Calculated properties

| formula | symmetry | system | theory | remark | result |
|---|---|---|---|---|---|
| CoNi2Ga | #123 | - | PBEsol+SOC | - | N(E) within ~0.2 eV of EF 1.089 states/eV per atom; max. atomic spin moment ms 1.197 μB; largest orbital moment magnitude on any atom 0.084 μB |
| NbSn2S6 | #12 | ε_[001] = +3%, uniaxial | HSE06+D3(BJ) | - | theoretical bandgap energy 0.00 eV |
| GeSi8C | R3m | - | MS2 | doubtful: it includes the strain energy of another functional's geometry | ΔHf 0.22 eV/atom |
| Sc2W | I4/mmm | - | r²SCAN | - | ΔHf 0.34 eV/atom |